{"compound": "CdSc2Se4", "system": "2D sheet, bilayer, parallel stacking, Se over Se", "method": "PBE+D3(BJ)", "ionization energy [eV]": 5.43}
{"compound": "VPO3", "system": "sheet, two layers, parallel, O over a deeper O", "method": "PBE+D3(BJ)", "remark": "doubtful: the cells may be in different spin or electronic states, so their differences needn't come from the stated change", "ionization energy [eV]": 4.42}
{"compound": "hafnium(IV) selenide", "system": "2D sheet, 180°-twisted bilayer, Se-on-Hf stacking", "method": "optB86b-vdW", "ionization energy [eV]": 6.23}
{"compound": "WSeTe", "system": "sheet, two layers, parallel, Te over Se", "method": "HSE06@PBE", "remark": "doubtful", "ionization energy [eV]": 5.44}